formula  symmetry  functional  remark  polycrystalline longitudinal sound velocity [km s⁻¹]  polycrystalline transverse sound velocity [km s⁻¹]  elastic Debye temperature θD [K]
BiInTa6  Pm-3  PET-MAD-S 1.6 (machine-learned potential)  doubtful: the cell is unstable against strain in DFT  4.000  2.060  258.2